DFT results

InNa3Cl6 (R3), Hg-on-Na substitution (Hg_Na) (site 3 of 3), 1-in-9 replacement | MACE-MPA-0 (machine-learned potential) | energy of substitution: 3.47 eV
β-Li3PO4 (Pmn21), Br substituting for O (site 3 of 3), 1 in 16 | MACE-MPA-0 (machine-learned potential) | energy of substitution: 4.35 eV
CuSr2O2ClBr (I4mm), La-on-Sr substitution (La_Sr) (site 1 of 2), 1-in-10 replacement | r2SCAN+SOC | energy of substitution: -1.66 eV
ordered In0.25Ga0.75P0.25As0.75 (P3m1), Te-on-P substitution (Te_P), 1-in-4 replacement | LDA (remark: doubtful: it includes the strain energy of another functional's geometry) | energy of substitution: 0.60 eV
SnIn3Pd12 (P4/mmm), Pb-on-In substitution (Pb_In) (site 1 of 2), 1-in-6 replacement | r2SCAN+SOC (remark: doubtful: it includes the strain energy of another functional's geometry) | energy of substitution: 0.75 eV
B20 CoSi, Cu-on-Si substitution (Cu_Si), 1-in-16 replacement | PET-OMat-S (machine-learned potential) | energy of substitution: 1.44 eV
Ge8SiC (Imm2), Al substituting for Si, 1 in 5 | HSE06 (remark: doubtful: it includes the strain energy of another functional's geometry) | energy of substitution: 0.48 eV
Pd2Si (Fm-3m), Ga-on-Si substitution (Ga_Si), 1-in-8 replacement | r2SCAN | energy of substitution: 0.03 eV
SrHOCl (P63mc), Te-on-Cl substitution (Te_Cl), 1-in-8 replacement | HSE06 (remark: doubtful: it includes the strain energy of another functional's geometry) | energy of substitution: 3.98 eV
ordered Ga0.6Al0.4P (C2), Sn-on-P substitution (Sn_P) (site 3 of 3), 1-in-15 replacement | optB86b-vdW (remark: doubtful: it includes the strain energy of another functional's geometry) | energy of substitution: 2.46 eV
Ba4Mg3 (I4/mmm), Sr substituting for Ba (4-fold site), 1 in 20 | r2SCAN | energy of substitution: 0.00 eV
Bi2RuO6 (C2/m), Ge-on-Bi substitution (Ge_Bi) (8-fold site), 1-in-8 replacement | r2SCAN | energy of substitution: -0.47 eV
cubic FeBaO3 (Pm-3m), In-on-Fe substitution (In_Fe), 1-in-8 replacement | r2SCAN+rVV10 | energy of substitution: -0.07 eV
2H-CuYO2 (P63/mmc), vanadium-on-Cu substitution, 1-in-8 replacement | r2SCAN | energy of substitution: 0.29 eV
Ti5Ge3 (P63/mcm), Pt-on-Ge substitution (Pt_Ge), 1-in-12 replacement | HSE06 | energy of substitution: 0.32 eV
SnPbLa2O6 (R3), N-on-O substitution (N_O) (3-fold site), 1-in-24 replacement | r2SCAN+rVV10 | energy of substitution: 4.69 eV
Ag3Pd (P63/mmc), Pt-on-Ag substitution (Pt_Ag), 1-in-18 replacement | r2SCAN+SOC (remark: doubtful: it includes the strain energy of another functional's geometry) | energy of substitution: 0.22 eV
body-centered cubic V, substitutional Y (Y_V), 1-in-32 replacement | BEEF-vdW | energy of substitution: 2.41 eV
MgPt5As (P4/mmm), Cd substituting for Mg, 1 in 4 | r2SCAN (remark: doubtful) | energy of substitution: 1.77 eV
ordered InTe0.5Se0.375S0.125 (P3m1), Br-on-Te substitution (Br_Te) (site 1 of 4), 1-in-12 replacement | rVV10 (remark: doubtful) | energy of substitution: -0.22 eV
NbWMoS6 (P3m1), V substituting for Nb, 1 in 4 | HSE06+D3(BJ) | energy of substitution: 0.01 eV
Mg5Sc3 (Cmmm), Lu substituting for Sc (14-fold site), 1 in 12 | r2SCAN | energy of substitution: 0.05 eV
A15 NiV3, Bi-on-Ni substitution (Bi_Ni), 1-in-8 replacement | SevenNet-0 (machine-learned potential) | energy of substitution: 2.85 eV
Ti6O (C2/m), P-on-O substitution (P_O), 1-in-4 replacement | PBEsol | energy of substitution: 4.91 eV